Relaxed structures from a DFT study of N on O's site near the interface of amorphous HfO2 on amorphous InGaZn4O7

They can include metastable forms and reference structures, such as a clean host or a free molecule. Learned potentials proposed many of the starting structures, and made any amorphous part.

A periodic cell (Ga22Hf80In22NO313Zn88, charge +3), relaxed in HSE06:
526
Lattice="11 11 0 -11 11 0 0 0 26.5684" pbc="T T T"
O -6.584 8.486 0.106
O 4.416 8.501 0.057
O -0.068 7.086 0.543
O 2.947 6.341 0.587
O 2.945 17.382 0.646
O -0.007 18.061 0.569
In 1.443 2.524 0.943
O 6.766 8.934 0.938
O -1.3 9.479 0.916
In 1.532 13.459 0.918
O -1.245 20.461 0.894
O -4.269 8.918 1.075
Zn 0.19 10.719 1.132
Zn 0.167 21.757 1.124
Zn -3.638 7.058 1.174
O -9.009 10 1.177
Zn -3.61 18.095 1.165
O -4.806 16.553 1.308
O -4.82 5.513 1.352
Zn -8.124 8.312 1.417
Zn 2.905 8.292 1.411
Zn 5.921 12.73 1.445
O 1.239 15.423 1.44
O 1.119 4.473 1.46
O 1.889 9.873 1.509
O 5.128 10.922 1.544
O -5.82 10.981 1.525
Zn -5.12 12.816 1.466
In -3.022 10.469 1.647
In 8.008 10.457 1.589
Zn 4.429 5.975 1.967
O -0.106 12.542 2.043
Zn 4.433 17.001 1.997
O -0.13 1.53 2.08
Zn -0.821 7.867 2.217
Zn 3.301 10.989 2.248
Zn -7.658 11.06 2.168
O -3.154 12.43 2.204
Zn -0.811 18.856 2.201
O 7.833 12.372 2.325
O 2.655 12.813 2.527
O -8.359 12.85 2.503
Zn 5.552 9.097 2.581
O 5.4 14.188 2.57
O -2.108 4.076 2.734
Zn -4.083 4.318 2.744
Zn -5.486 9.124 2.705
O -5.555 14.215 2.696
O -2.084 15.102 2.694
Zn -4.056 15.376 2.717
Ga -1.703 2.319 2.827
O -2.56 7.218 2.815
O 4.225 7.76 2.85
Ga -1.678 13.34 2.764
O -2.545 18.22 2.811
O -6.822 7.781 2.87
Zn 1.451 5.167 3.19
Zn 1.476 16.142 3.179
O 3.436 5.399 3.586
O 7.061 9.922 3.588
O -3.943 9.978 3.64
O 3.459 16.385 3.611
O 0.114 6.506 3.667
O 0.135 17.49 3.66
Zn 0.986 1.842 3.78
Zn 0.988 12.833 3.761
In -7.259 14.218 3.778
In 3.762 14.192 3.761
O -0.73 9.167 3.936
O -0.705 20.166 3.917
O -6.992 10.518 3.991
O 4.017 10.53 4.06
In -1.966 5.689 4.156
In -1.939 16.681 4.153
O 1.724 3.535 4.425
Zn 5.808 11.218 4.416
Zn -5.226 11.263 4.441
O 1.738 14.522 4.423
Zn -2.745 8.723 4.544
Zn 8.249 8.692 4.499
O -1.04 12.859 4.507
O -1.023 1.853 4.551
O -3.915 4.866 4.645
Ga 3.605 7.008 4.623
O 2.2 8.338 4.595
O -3.886 15.866 4.64
O 2.189 19.348 4.582
Ga 3.582 17.993 4.651
Ga 0.414 7.944 4.787
Zn -0.829 10.931 4.766
Zn 10.167 10.918 4.769
Ga 0.41 18.932 4.786
O -9.69 11.294 5.114
O 1.292 11.284 5.118
O -6.003 13.06 5.078
O 5.042 13.065 5.052
Ga -8.243 10.009 5.189
Ga 2.75 10.003 5.211
Zn -4.626 14.352 5.502
Zn 6.391 14.352 5.539
O -2.718 7.18 5.698
O -5.935 7.396 5.664
O 5.072 7.381 5.666
O -2.694 18.175 5.684
Zn 1.058 4.69 5.917
O -0.944 4.954 5.875
Zn 1.068 15.675 5.904
O -0.929 15.947 5.872
Zn -1.414 3.058 6.142
Zn -4.48 6.142 6.1
O -2.102 10.369 6.119
O 8.902 10.362 6.121
Zn -1.418 14.05 6.114
Zn -4.462 17.137 6.093
O 2.418 6.082 6.242
O 2.422 17.088 6.237
O -4.983 10.842 6.406
O 6.029 10.837 6.394
O 0.101 7.917 6.588
O 0.106 18.911 6.587
Ga 1.202 1.344 6.672
Zn 5.375 8.962 6.749
Ga 1.206 12.335 6.673
O -3.217 13.4 6.731
Zn -5.632 8.966 6.762
Zn -6.311 12.301 6.819
Zn 4.695 12.294 6.788
O 7.791 13.4 6.751
O 0.499 2.999 6.93
O -7.688 9.49 6.896
O 3.308 9.467 6.915
O 0.495 13.987 6.92
O -5.632 15.505 6.894
O 5.365 15.512 6.907
Ga -3.299 11.492 6.954
Ga 7.707 11.488 6.954
In -1.532 6.561 7.345
In -1.523 17.559 7.342
Zn -0.782 9.551 7.394
O -8.137 12.114 7.423
O 2.872 12.098 7.408
Zn -0.777 20.55 7.398
Zn 3.719 5.295 7.505
Zn 3.712 16.29 7.511
Zn 2.007 7.663 7.56
Zn 1.996 18.662 7.569
O 0.09 0.314 7.71
O 0.095 11.306 7.713
O -3.36 5.515 8.006
O -3.355 16.518 7.989
O -4.653 8.332 8.363
O 6.356 8.33 8.352
In -4.414 14.666 8.436
Ga 2.678 10.449 8.495
Ga -8.326 10.459 8.488
O -5.749 13.031 8.53
O 5.248 13.021 8.518
In 6.578 14.665 8.45
Zn 0.654 3.893 8.735
O -0.302 5.581 8.742
Zn 0.65 14.882 8.723
O -0.299 16.572 8.738
O 3.494 6.899 8.845
O -1.602 8.379 8.76
O 1.447 9.1 8.842
O -3.289 11.256 8.759
O 7.709 11.253 8.759
O -1.591 19.377 8.762
O 1.441 20.113 8.827
O 2.622 4.157 8.91
O 2.621 15.146 8.899
O 3.48 17.9 8.854
Zn -7.674 13.364 9.231
Zn 3.332 13.353 9.226
Ga 0.25 0.925 9.451
Zn -6.36 8.354 9.47
Zn 4.648 8.351 9.459
Ga 0.255 11.916 9.454
In -4.25 6.459 9.621
O -6.805 10.249 9.61
O 4.202 10.244 9.619
Zn -5.254 11.537 9.635
Zn 5.754 11.529 9.626
In -4.239 17.463 9.606
O -0.311 2.595 9.81
In -3.289 9.342 9.805
In 7.723 9.342 9.801
O -8.949 11.781 9.841
O 2.057 11.777 9.834
O -0.3 13.588 9.812
O -5.638 15.917 10.035
O 5.351 15.906 10.041
In -0.063 8.937 10.306
In -0.05 19.95 10.318
O -0.871 10.866 10.392
O 10.122 10.879 10.391
Zn -2.741 12.362 10.428
Zn 8.263 12.36 10.434
O -3.629 14.134 10.406
O 7.364 14.126 10.414
In 3.315 5.528 10.458
Ga -0.718 5.931 10.47
In 3.301 16.514 10.455
Ga -0.708 16.932 10.466
O 6.092 8.004 10.845
O -2.565 6.125 10.887
O -4.936 7.989 10.856
O -2.557 17.131 10.877
O 0.517 7.133 11.098
O -4.087 10.982 11.095
O 6.919 10.981 11.098
O -6.917 13.101 11.054
O 4.077 13.089 11.06
O 0.538 18.13 11.074
Zn -5.425 14.369 11.372
Zn 5.569 14.355 11.377
O -2.068 8.868 11.493
In -7.675 10.992 11.542
In 3.335 10.989 11.547
O -2.054 19.872 11.49
Zn -2.565 4.271 11.629
Zn -2.566 15.282 11.627
O -0.57 4.562 11.71
O -0.569 15.566 11.714
Zn -0.237 2.633 11.768
Zn -0.229 13.637 11.765
O -9.407 9.809 11.93
O 3.714 6.962 12.027
O 1.602 9.826 11.951
O 2.32 4.636 12.09
O 2.301 15.609 12.077
O 3.709 17.911 12.069
Zn 2.058 7.976 12.185
Zn -1.58 10.625 12.238
Zn 9.407 10.632 12.239
Zn 2.061 18.963 12.184
O -1.914 12.608 12.277
O 9.076 12.614 12.297
Zn -8.252 13.696 12.384
Zn 2.747 13.684 12.407
Ga 5.181 7.966 12.528
Zn -2.695 18.397 12.543
Zn -2.694 7.388 12.555
Ga -5.836 7.953 12.556
O -6.298 9.733 12.578
O 4.714 9.743 12.603
O 1.037 1.841 12.943
Zn -4.646 10.794 12.935
Zn 6.367 10.796 12.941
O 1.022 12.845 12.971
Zn 0.569 5.463 13.063
Zn 0.56 16.462 13.075
O -5.841 15.031 13.183
O 5.139 15.016 13.183
O -4.467 7.042 13.419
O 6.532 7.062 13.42
O -7.26 11.933 13.459
O 3.716 11.94 13.477
O -2.824 4.114 13.553
O -2.809 15.123 13.553
Zn 3.483 16.129 13.612
Zn 3.486 5.099 13.659
Zn -9.962 10.874 13.678
Zn 1.047 10.862 13.697
O 1.399 7.131 13.796
O -4.454 12.629 13.773
O 6.527 12.624 13.783
Ga -2.733 13.294 13.828
O 1.381 18.135 13.79
O -1.459 6.662 13.906
O -0.804 9.975 13.879
Ga 8.251 13.285 13.858
O -1.459 17.695 13.898
O -0.811 20.993 13.879
Zn -4.512 5.101 13.966
Zn -4.489 16.113 13.963
Zn -0.256 8.122 14.334
O -3.857 9.607 14.283
O 7.159 9.614 14.295
Zn -0.256 19.152 14.329
O 2.964 3.199 14.382
O 2.947 14.211 14.419
O -0.083 4.266 14.603
Zn -6.935 10.257 14.601
Zn 4.068 10.262 14.625
O -0.069 15.295 14.649
O -6.508 8.208 14.738
Hf -6.19 13.236 14.668
Hf 4.796 13.236 14.679
O 4.499 8.222 14.78
O -8.828 9.728 14.89
O 2.179 9.732 14.923
Hf 1.131 2.702 14.96
Hf 1.115 13.693 14.968
O 9.259 12.531 15.191
O -1.695 12.555 15.154
Hf -1.735 5.227 15.332
Hf 2.569 7.714 15.447
Hf -2.278 10.339 15.355
Hf 8.73 10.378 15.369
Hf -1.7 16.306 15.367
O 3.093 16.767 15.428
Hf 2.553 18.726 15.441
O 3.11 5.762 15.469
Hf -4.514 7.853 15.511
Hf 6.501 7.876 15.512
O -3.737 5.912 15.606
O -10.047 11.864 15.551
O 0.959 11.86 15.593
O -3.722 16.929 15.601
O -6.232 11.694 16.012
O 4.763 11.708 16.044
O -2.549 8.371 16.102
O -5.895 14.76 16.066
O 5.088 14.773 16.058
O -2.553 19.394 16.143
O -2.89 3.754 16.206
O 0.635 7.98 16.177
O -2.786 14.812 16.239
O 0.613 18.986 16.174
O -3.461 11.491 16.539
O -0.783 10.024 16.623
O 7.511 11.467 16.583
O -0.774 21.055 16.625
O 1.816 3.333 16.754
Hf -9.707 10.307 16.84
O 1.794 14.297 16.801
Hf 1.28 10.293 16.86
O -5.6 6.598 17.01
O 5.429 6.592 17.03
O -5.142 9.113 16.998
O 5.861 9.137 17.015
Hf 3.417 4.587 17.128
O -1.195 6.037 17.114
Hf 3.358 15.597 17.065
O -8.12 8.791 17.204
O 2.888 8.774 17.236
Hf -2.244 13.092 17.16
Hf 8.687 13.094 17.248
O -1.176 17.084 17.167
Hf -4.427 4.74 17.355
Hf -0.948 8.06 17.431
Hf -4.39 15.749 17.367
Hf -0.96 19.113 17.454
Hf -5.157 11.058 17.636
Hf 5.84 11.103 17.679
O -0.78 3.495 17.855
O -9.083 11.746 18.031
O 1.899 11.705 18.103
O -0.753 14.552 18.06
Hf -6.539 7.944 18.177
Hf 4.505 7.967 18.156
O 2.94 17.229 18.239
O -0.868 1.078 18.333
O 3.011 6.219 18.311
O -0.863 12.066 18.28
O -3.746 13.826 18.288
O 7.254 13.956 18.393
Hf 0.901 2.351 18.492
Hf 0.884 13.322 18.538
O -6.046 15.29 18.54
O 4.861 15.332 18.483
O 0.311 20.437 18.638
O 0.253 9.427 18.659
O -3.296 5.849 18.772
O -3.31 16.812 18.771
O -2.278 8.637 18.916
O 2.468 3.74 19.046
O -6.262 9.867 18.973
O 4.761 9.889 19.022
O -3.499 11.222 19
O -2.25 19.72 18.987
Hf -1.349 5.051 19.103
O 7.527 11.415 19.061
O -5.92 12.445 19.188
O 4.998 12.519 19.151
O 2.327 14.81 19.168
Hf -1.459 16.093 19.191
O 0.334 6.886 19.336
Hf -1.616 10.606 19.541
O 0.324 17.908 19.468
Hf 9.385 10.693 19.608
O -5.39 7.357 19.806
O 5.633 7.48 19.865
Hf 1.87 5.632 19.969
Hf -6.81 14.162 20.044
Hf 4.202 14.26 20.04
Hf 1.925 16.718 19.985
Hf -3.339 7.481 20.142
O 0.227 4.365 20.227
Hf -3.744 12.938 20.196
Hf 7.649 7.745 20.341
Hf 1.043 8.753 20.343
Hf 1.097 19.803 20.328
O -2.204 3.628 20.37
Hf 7.301 13.072 20.41
O -2.339 14.611 20.358
O 0.772 1.838 20.479
Hf 4.307 11.08 20.52
O 2.834 18.583 20.53
O -8.563 10.307 20.648
O 2.385 10.322 20.579
Hf -6.606 10.945 20.574
O 0.565 13.042 20.555
O 2.741 7.578 20.655
O -0.037 15.704 20.748
O -1.977 12.148 20.808
O -1.903 6.334 20.889
O 9.074 12.19 20.95
O -0.093 10.362 21.044
O -2.067 17.443 21.012
O -5.092 14.236 21.119
O 5.903 14.497 21.076
O -0.11 21.327 21.07
O 3.386 4.786 21.211
O 3.267 12.741 21.193
O 3.497 15.919 21.207
O -2.554 9.494 21.299
O -7.577 12.638 21.301
O 8.287 9.553 21.359
O -4.762 11.474 21.408
O 6.132 11.561 21.383
Hf -0.72 2.822 21.492
Hf 4.583 7.674 21.613
Hf -6.318 7.367 21.652
Hf -1.063 13.819 21.681
Hf 1.519 11.737 21.802
O -6.168 9.4 21.852
O 4.635 9.6 21.969
Hf -9.341 11.712 21.961
O -4.216 7.839 22.067
O -0.024 8.046 22.076
O 0.063 19.12 22.108
O 1.215 5.907 22.227
O 6.606 7.984 22.249
O -5.324 16.66 22.229
Hf -0.559 17.038 22.285
O 1.508 17.045 22.278
Hf -4.212 9.885 22.483
O -5.408 5.885 22.704
Hf -1.07 6.189 22.698
Hf 6.588 10.131 22.687
O -2.993 13.417 22.749
O 7.604 13.474 22.718
O 1.348 3.053 22.814
Hf -1.027 9.863 22.836
Hf 9.898 9.958 22.862
O -0.18 1.031 22.991
O -0.899 4.182 22.979
Hf 2.566 4.533 23.036
O 1.629 9.68 23.035
O -0.216 12.08 22.989
O 1.283 14.315 22.981
Hf 6.396 15.065 23.016
Hf -4.729 14.322 23.094
O -1.311 15.429 23.118
Hf 2.77 15.541 23.091
N -4.436 16.548 23.057
O -9.146 9.818 23.162
O 3.646 7.2 23.316
O -7.386 7.441 23.417
Hf 1.572 7.624 23.417
O -2.926 5.502 23.493
Hf 1.616 18.829 23.499
O -2.72 10.752 23.616
O 8.252 10.851 23.636
O 4.469 14.422 23.598
O -2.052 8.039 23.675
O -6.725 14.611 23.699
O 2.294 12.013 23.793
O -2.063 19.176 23.772
O -8.699 12.09 23.99
Hf -3.975 7.112 24.13
O -5.166 12.562 24.084
O 5.707 11.601 24.224
Hf 7.155 7.341 24.284
O -4.814 9.051 24.421
O -0.01 6.763 24.539
O 6.141 8.997 24.541
O 0.076 17.73 24.485
Hf 0.462 2.3 24.595
Hf 0.583 13.27 24.621
O 2.332 5.698 24.72
Hf -3.128 12.379 24.71
Hf 7.651 12.505 24.666
O -0.143 20.656 24.723
Zn -1.916 4.073 24.763
O -0.244 9.672 24.778
O 2.51 16.578 24.807
Hf 4.059 12.833 24.881
Hf 1.853 10.345 24.989
Hf -7.002 13.035 25.019
O -3.663 14.61 25.033
O 7.135 14.562 24.999
Zn -1.787 15.056 24.993
O -1.51 2.055 25.071
O 5.653 6.128 25.133
O 2.194 8.349 25.234
Hf -9.036 10.413 25.182
O -1.373 13.042 25.202
O -5.381 6.098 25.294
Hf 3.867 7.036 25.445
O 2.134 19.353 25.383
Hf 3.883 18.034 25.455
O -0.109 4.113 25.591
O -7.097 11.027 25.63
O 2.404 13.849 25.63
O 0.056 15.067 25.624
Hf -1.008 19.071 25.642
O 2.268 3.047 25.667
Hf -1.149 8.11 25.694
O 3.657 10.963 25.734
O -2.88 7.149 25.927
O -2.717 17.992 25.949
O 0.83 0.873 26.138
O 0.885 11.782 26.123
Hf -5.395 9.998 26.213
Hf 5.527 10.167 26.154
Hf 1.024 5.579 26.339
O -3.746 11.267 26.264
Zn -4.956 15.441 26.257
Zn 5.929 15.358 26.343
O 7.237 11.383 26.361
O 5.116 13.548 26.378
Hf 1.116 16.595 26.367
O -5.973 13.774 26.525
